Q: What does HSE06@PBE give for Se substituting for Cl (next to 1 Mg and 2 Zn) in a sheet of Mg2ZnCl6 (1 in 18) (remark: doubtful)?
A: The VBM depth below vacuum is 7.96 eV.

Q: What does optB88-vdW give for a 2D form of Bi2Br5Cl?
A: The theoretical E_gap is 3.03 eV.

Task: estimate the PET-OMAD-S (machine-learned potential) result for B substituting for C (site 1 of 2) in 4H-SiC (P63mc) (1 in 16).
Answer: energy of substitution 2.01 eV

Task: estimate the TPSS result for Nb substituting for Ta in TiWTaC3 (I4mm) (1 in 5).
Answer: DOS within ~0.4 eV of EF 0.332 states/eV per atom

Task: estimate the PBE result for the (110) surface of zinc-blende InP (F-43m) (8.3 Å film).
Answer: VBM depth below vacuum 5.24 eV
As measured, it has an ionisation energy of 5.69 eV ((110) face, photothreshold).

Q: What does rSCAN give for TaW3S8 (P-6m2)?
A: The DOS within ~0.4 eV of EF is 0.167 states/eV per atom.

Task: estimate the WC result for a substitutional B impurity at the Si site (site 2 of 2) in monoclinic Ge3Si3N8 (C2) (site fraction 1/6).
Answer: total magnetic moment per cell 0.998 Bohr magnetons and highest spin moment of any atom 0.131 Bohr magnetons

Q: What does GLLB-SC give for rhombohedral WS2 (remark: doubtful)?
A: The electron band mass is 0.58 m_e.

Task: estimate the r²SCAN result for rhombohedral NiBe (R-3m).
Answer: DOS within ~0.4 eV of EF 0.366 states/eV per atom

Q: What does r²SCAN give for a substitutional As impurity at the Pb site (next to 1 C) in a sheet of Pb3Si2C3 (dopant: As, 16.7%) (remark: doubtful)?
A: The E_vac − EF is 4.02 eV.

Task: estimate the r²SCAN result for the (001) face of cubic Na3SbS4 (I-43m) (7.1-Å-thick slab).
Answer: surface energy γ 0.25 J m-2

Q: What does r²SCAN give for the (110) face of tetragonal HgNa2O2 (I4/mmm) (9.8-Å-thick slab)?
A: The VBM depth below vacuum is 5.05 eV.

Task: estimate the WC result for Al (Fm-3m).
Answer: DOS within ~0.2 eV of EF 0.393 states/eV per atom and average vF 14.96 10⁵ m/s

Task: estimate the PBE result for a neutral vacant Sn site in orthorhombic SnIn2Ag4Sb (Pmm2) (calculated in a cell of 32 atoms).
Answer: DOS within ~0.4 eV of EF 0.377 states/eV per atom

Task: estimate the PBE+rVV10L+U result for MoWO6 (P-1) (remark: doubtful).
Answer: directional harmonic mean hole mass ⟨1/mh*⟩⁻¹ 3.972 m_e

Q: What does MACE-MPA-0 (machine-learned potential) give for PdNiSi2 (P21/m) (remark: without LO-TO splitting)?
A: The ω_max(Γ) is 352 cm⁻¹.

Task: estimate the PBE result for the (010) face of orthorhombic Ta2O5 (Cmmm) (6.6-Å-thick slab).
Answer: conduction band minimum below the vacuum level 3.70 eV
When Ta2O5 (phase not stated) is measured, the electron affinity is 3.3 eV.

Task: estimate the PBEsol+D3(BJ) result for orthorhombic CsI3 (Pnma) (remark: doubtful: it includes the strain energy of another functional's geometry).
Answer: E_form -1.25 eV atom⁻¹
When it is measured, the formation enthalpy is -361 kJ/mol (orthorhombic).

Task: estimate the HSEsol result for a neutral vacant Ga site in trigonal GaIn3N3As (P3m1) (calculated in a cell of 32 atoms).
Answer: theoretical gap between the highest occupied and lowest unoccupied levels 0.000 eV

Task: estimate the r²SCAN result for a neutral vacant Si site in hexagonal Ti5Si3 (P6_3/mcm) (calculated in a cell of 32 atoms).
Answer: DOS within ~0.4 eV of EF 0.757 states/eV per atom

Task: estimate the PBE0@PBE result for the (110) face of tetragonal CdMgTe2 (I-42d) (9.1-Å-thick slab).
Answer: theoretical E_gap 3.42 eV

Task: estimate the r²SCAN result for a neutral H interstitial in orthorhombic TaLaO4 (24-atom cell, chemical potentials of the pure elements) (remark: doubtful: it includes the strain energy of another functional's geometry).
Answer: formation enthalpy 1.95 eV

Task: estimate the PBE result for NiN2O6 (Pa-3).
Answer: highest spin moment of any atom 1.582 Bohr magnetons

Q: What does PBEsol give for the (100) surface of ScTaB2 (Pmn21) (9.4 Å film)?
A: The surface energy γ is 2.92 J m-2.